Relaxed structures from a DFT study of Al(Me-amd)Cl adsorbed on Al/Cu-terminated η2-CuAl(001) (axes b < c < a)

They can include metastable forms and reference structures, such as a clean host or a free molecule. Learned potentials proposed many of the starting structures, and made any amorphous part.

A slab (Al61C4ClCu55H9N2), relaxed in rev-vdW-DF2 with the first 80 atoms held:
132
Lattice="11.861 0 0 -5.7262 10.3872 0 0 0 30" pbc="T T F"
Al 3.222 1.439 6
Cu 5.719 1.651 6.026
Al -0.295 3.516 6
Cu 2.202 3.728 6.026
Al 8.048 5.594 6
Cu -1.315 5.806 6.026
Al 4.531 7.671 6
Cu 7.028 7.883 6.026
Al 1.013 9.749 6
Cu 3.511 9.961 6.026
Al 8.217 1.863 6.053
Al 4.699 3.94 6.053
Al 1.182 6.018 6.053
Al -2.335 8.095 6.053
Al 6.008 10.173 6.053
Cu 1.074 1.818 7.314
Cu 9.417 3.895 7.314
Cu 5.9 5.973 7.314
Cu 2.382 8.05 7.314
Cu -1.135 10.128 7.314
Cu 10.333 1.429 7.399
Cu 6.815 3.507 7.399
Cu 3.298 5.584 7.399
Cu -0.219 7.662 7.399
Cu -3.737 9.739 7.399
Al 5.745 1.694 8.638
Al 2.228 3.772 8.638
Al -1.29 5.849 8.638
Al 7.054 7.926 8.638
Al 3.536 10.004 8.638
Al 2.954 0.985 8.86
Al -0.563 3.063 8.86
Al 7.78 5.14 8.86
Al 4.263 7.217 8.86
Al 0.745 9.295 8.86
Al 0.163 0.276 9.083
Al 8.507 2.353 9.083
Al 4.989 4.431 9.083
Al 1.472 6.508 9.083
Al -2.046 8.586 9.083
Cu 7.436 0.541 10.321
Cu 3.919 2.618 10.321
Cu 0.401 4.696 10.321
Cu -3.116 6.773 10.321
Cu 5.227 8.851 10.321
Cu 4.834 0.152 10.406
Cu 1.317 2.229 10.406
Cu -2.201 4.307 10.406
Cu 6.143 6.384 10.406
Cu 2.625 8.462 10.406
Al 9.552 0.107 11.668
Cu 0.189 0.319 11.694
Al 2.686 0.531 11.72
Al 6.035 2.185 11.668
Cu 8.532 2.397 11.694
Al -0.832 2.608 11.72
Al 2.517 4.262 11.668
Cu 5.015 4.474 11.694
Al 7.512 4.686 11.72
Al -1 6.34 11.668
Cu 1.497 6.551 11.694
Al 3.995 6.763 11.72
Al -4.518 8.417 11.668
Cu -2.02 8.629 11.694
Al 0.477 8.841 11.72
Cu 7.404 0.486 12.982
Cu 3.886 2.564 12.982
Cu 0.369 4.641 12.982
Cu -3.148 6.718 12.982
Cu 5.195 8.796 12.982
Cu 4.802 0.097 13.067
Cu 1.284 2.175 13.067
Cu -2.233 4.252 13.067
Cu 6.111 6.33 13.067
Cu 2.593 8.407 13.067
Al 0.214 0.362 14.305
Al 8.557 2.44 14.305
Al 5.04 4.517 14.305
Al 1.523 6.595 14.305
Al -1.995 8.672 14.305
Al 5.782 1.756 14.532
Al 2.269 3.852 14.535
Al 3.587 10.079 14.535
Al -1.221 5.865 14.551
Al 7.035 7.995 14.551
Al 2.99 1.039 14.748
Al 7.785 5.148 14.704
Al 0.775 9.352 14.749
Al -0.503 3.093 14.76
Al 4.26 7.285 14.76
Cu -2.902 7.136 15.934
Cu 6.726 3.355 16.037
Cu -0.323 7.547 16.029
Cu -3.787 9.593 16.029
Cu 10.236 1.312 16.088
Cu 3.243 5.442 16.088
Cu 7.684 0.976 16.193
Cu 4.18 3.046 16.193
Cu 0.648 5.178 16.241
Cu 5.53 9.3 16.241
Al 0.584 1.015 17.096
Al 1.916 7.234 17.096
Cu 3.027 1.096 17.249
Al 8.927 3.123 17.155
Al 5.46 5.171 17.155
Cu 7.858 5.271 17.178
Cu 0.807 9.412 17.25
Al 5.449 1.194 17.267
Cu -0.51 3.3 17.265
Al 1.989 3.381 17.301
Cu 4.444 7.379 17.265
Al 3.31 9.606 17.301
Al -1.521 5.71 17.502
Al 7.043 7.657 17.502
Al -1.771 9.05 17.474
C -2.351 8.068 19.211
N -1.808 6.611 19.253
N -3.889 7.841 19.253
Al 8.24 5.919 19.432
H 0.2 6.896 19.942
H -4.61 9.736 19.943
H -0.466 5.257 20.135
H 6.139 8.36 20.137
C -0.712 6.329 20.201
C -4.665 8.664 20.202
C -1.876 8.871 20.414
H -0.784 8.989 20.374
H -2.299 9.885 20.375
H -0.985 6.547 21.243
H -4.342 8.53 21.244
Cl 7.739 5.072 21.328
H -2.138 8.427 21.39

A slab (Al61C4ClCu55H9N2), relaxed in rev-vdW-DF2 with the first 80 atoms held:
132
Lattice="11.861 0 0 -5.7262 10.3872 0 0 0 30" pbc="T T F"
Al 3.222 1.439 6
Cu 5.719 1.651 6.026
Al -0.295 3.516 6
Cu 2.202 3.728 6.026
Al 8.048 5.594 6
Cu -1.315 5.806 6.026
Al 4.531 7.671 6
Cu 7.028 7.883 6.026
Al 1.013 9.749 6
Cu 3.511 9.961 6.026
Al 8.217 1.863 6.053
Al 4.699 3.94 6.053
Al 1.182 6.018 6.053
Al -2.335 8.095 6.053
Al 6.008 10.173 6.053
Cu 1.074 1.818 7.314
Cu 9.417 3.895 7.314
Cu 5.9 5.973 7.314
Cu 2.382 8.05 7.314
Cu -1.135 10.128 7.314
Cu 10.333 1.429 7.399
Cu 6.815 3.507 7.399
Cu 3.298 5.584 7.399
Cu -0.219 7.662 7.399
Cu -3.737 9.739 7.399
Al 5.745 1.694 8.638
Al 2.228 3.772 8.638
Al -1.29 5.849 8.638
Al 7.054 7.926 8.638
Al 3.536 10.004 8.638
Al 2.954 0.985 8.86
Al -0.563 3.063 8.86
Al 7.78 5.14 8.86
Al 4.263 7.217 8.86
Al 0.745 9.295 8.86
Al 0.163 0.276 9.083
Al 8.507 2.353 9.083
Al 4.989 4.431 9.083
Al 1.472 6.508 9.083
Al -2.046 8.586 9.083
Cu 7.436 0.541 10.321
Cu 3.919 2.618 10.321
Cu 0.401 4.696 10.321
Cu -3.116 6.773 10.321
Cu 5.227 8.851 10.321
Cu 4.834 0.152 10.406
Cu 1.317 2.229 10.406
Cu -2.201 4.307 10.406
Cu 6.143 6.384 10.406
Cu 2.625 8.462 10.406
Al 9.552 0.107 11.668
Cu 0.189 0.319 11.694
Al 2.686 0.531 11.72
Al 6.035 2.185 11.668
Cu 8.532 2.397 11.694
Al -0.832 2.608 11.72
Al 2.517 4.262 11.668
Cu 5.015 4.474 11.694
Al 7.512 4.686 11.72
Al -1 6.34 11.668
Cu 1.497 6.551 11.694
Al 3.995 6.763 11.72
Al -4.518 8.417 11.668
Cu -2.02 8.629 11.694
Al 0.477 8.841 11.72
Cu 7.404 0.486 12.982
Cu 3.886 2.564 12.982
Cu 0.369 4.641 12.982
Cu -3.148 6.718 12.982
Cu 5.195 8.796 12.982
Cu 4.802 0.097 13.067
Cu 1.284 2.175 13.067
Cu -2.233 4.252 13.067
Cu 6.111 6.33 13.067
Cu 2.593 8.407 13.067
Al 0.214 0.362 14.305
Al 8.557 2.44 14.305
Al 5.04 4.517 14.305
Al 1.523 6.595 14.305
Al -1.995 8.672 14.305
Al 5.787 1.767 14.547
Al 2.274 3.844 14.515
Al 3.564 10.085 14.521
Al -1.26 5.87 14.569
Al 7.062 7.963 14.59
Al -0.513 3.084 14.733
Al 4.242 7.27 14.722
Al 0.771 9.355 14.749
Al 2.984 1.029 14.755
Al 7.816 5.187 14.781
Cu -0.323 7.54 16.033
Cu 10.229 1.311 16.071
Cu 6.752 3.386 16.099
Cu 3.223 5.427 16.068
Cu -2.854 7.178 16.066
Cu 5.444 9.312 16.122
Cu -3.792 9.574 16.097
Cu 7.679 0.993 16.184
Cu 4.196 3.047 16.195
Cu 0.642 5.14 16.164
Al 0.571 0.991 17.096
Al 5.469 5.218 17.105
Al 1.884 7.237 17.059
Al 8.957 3.125 17.16
Cu -0.482 3.249 17.23
Cu 4.319 7.383 17.209
Cu 3.041 1.094 17.254
Al 5.469 1.224 17.288
Al 1.992 3.359 17.252
Cu 7.955 5.34 17.329
Cu 0.814 9.435 17.252
Al 3.292 9.631 17.308
Al -1.695 9.093 17.425
Al 6.741 7.739 17.485
Al -1.413 5.605 17.59
Al -3.513 6.891 19.204
N -2.012 8.259 19.342
N -0.711 6.331 19.35
H 0.105 4.438 19.694
H 1.294 5.747 19.84
C -0.925 7.533 19.841
H -3.406 9.765 19.784
C 0.247 5.466 20.052
C -2.459 9.395 20.201
H -1.74 10.227 20.188
H 0.921 7.686 20.935
C -0.094 8.1 20.947
H -0.026 9.191 20.865
H 0.073 5.491 21.138
H -2.634 9.06 21.235
Cl 8.222 6.255 21.277
H -0.552 7.861 21.924

A slab (Al61C4ClCu55H9N2), relaxed in rev-vdW-DF2 with the first 80 atoms held:
132
Lattice="11.861 0 0 -5.7262 10.3872 0 0 0 30" pbc="T T F"
Al 3.222 1.439 6
Cu 5.719 1.651 6.026
Al -0.295 3.516 6
Cu 2.202 3.728 6.026
Al 8.048 5.594 6
Cu -1.315 5.806 6.026
Al 4.531 7.671 6
Cu 7.028 7.883 6.026
Al 1.013 9.749 6
Cu 3.511 9.961 6.026
Al 8.217 1.863 6.053
Al 4.699 3.94 6.053
Al 1.182 6.018 6.053
Al -2.335 8.095 6.053
Al 6.008 10.173 6.053
Cu 1.074 1.818 7.314
Cu 9.417 3.895 7.314
Cu 5.9 5.973 7.314
Cu 2.382 8.05 7.314
Cu -1.135 10.128 7.314
Cu 10.333 1.429 7.399
Cu 6.815 3.507 7.399
Cu 3.298 5.584 7.399
Cu -0.219 7.662 7.399
Cu -3.737 9.739 7.399
Al 5.745 1.694 8.638
Al 2.228 3.772 8.638
Al -1.29 5.849 8.638
Al 7.054 7.926 8.638
Al 3.536 10.004 8.638
Al 2.954 0.985 8.86
Al -0.563 3.063 8.86
Al 7.78 5.14 8.86
Al 4.263 7.217 8.86
Al 0.745 9.295 8.86
Al 0.163 0.276 9.083
Al 8.507 2.353 9.083
Al 4.989 4.431 9.083
Al 1.472 6.508 9.083
Al -2.046 8.586 9.083
Cu 7.436 0.541 10.321
Cu 3.919 2.618 10.321
Cu 0.401 4.696 10.321
Cu -3.116 6.773 10.321
Cu 5.227 8.851 10.321
Cu 4.834 0.152 10.406
Cu 1.317 2.229 10.406
Cu -2.201 4.307 10.406
Cu 6.143 6.384 10.406
Cu 2.625 8.462 10.406
Al 9.552 0.107 11.668
Cu 0.189 0.319 11.694
Al 2.686 0.531 11.72
Al 6.035 2.185 11.668
Cu 8.532 2.397 11.694
Al -0.832 2.608 11.72
Al 2.517 4.262 11.668
Cu 5.015 4.474 11.694
Al 7.512 4.686 11.72
Al -1 6.34 11.668
Cu 1.497 6.551 11.694
Al 3.995 6.763 11.72
Al -4.518 8.417 11.668
Cu -2.02 8.629 11.694
Al 0.477 8.841 11.72
Cu 7.404 0.486 12.982
Cu 3.886 2.564 12.982
Cu 0.369 4.641 12.982
Cu -3.148 6.718 12.982
Cu 5.195 8.796 12.982
Cu 4.802 0.097 13.067
Cu 1.284 2.175 13.067
Cu -2.233 4.252 13.067
Cu 6.111 6.33 13.067
Cu 2.593 8.407 13.067
Al 0.214 0.362 14.305
Al 8.557 2.44 14.305
Al 5.04 4.517 14.305
Al 1.523 6.595 14.305
Al -1.995 8.672 14.305
Al 5.787 1.767 14.546
Al 2.274 3.844 14.514
Al 3.564 10.085 14.521
Al -1.26 5.87 14.569
Al 7.062 7.962 14.59
Al -0.513 3.084 14.732
Al 4.242 7.27 14.722
Al 0.771 9.355 14.749
Al 2.984 1.029 14.755
Al 7.816 5.187 14.781
Cu -0.323 7.54 16.033
Cu 10.229 1.31 16.071
Cu 6.753 3.385 16.099
Cu 3.223 5.426 16.068
Cu -2.853 7.177 16.066
Cu 5.445 9.311 16.122
Cu -3.791 9.573 16.097
Cu 7.679 0.992 16.184
Cu 4.196 3.047 16.195
Cu 0.642 5.139 16.163
Al 0.571 0.99 17.096
Al 5.47 5.218 17.105
Al 1.884 7.236 17.059
Al 8.958 3.125 17.16
Cu -0.481 3.248 17.229
Cu 4.32 7.382 17.209
Cu 3.041 1.093 17.254
Al 5.47 1.223 17.288
Al 1.992 3.358 17.252
Cu 7.955 5.34 17.331
Cu 0.816 9.434 17.252
Al 3.293 9.63 17.308
Al -1.694 9.092 17.426
Al 6.742 7.738 17.486
Al -1.413 5.603 17.589
Al -3.51 6.892 19.205
N -0.71 6.325 19.348
N -2.006 8.256 19.343
H 0.105 4.43 19.694
H 1.296 5.739 19.831
C -0.918 7.528 19.838
H -3.399 9.761 19.794
C 0.249 5.46 20.048
C -2.449 9.392 20.205
H -1.73 10.225 20.186
H 0.94 7.688 20.908
C -0.078 8.093 20.939
H -0.022 9.185 20.866
H 0.08 5.487 21.134
H -2.616 9.057 21.239
Cl 8.226 6.256 21.278
H -0.52 7.84 21.919
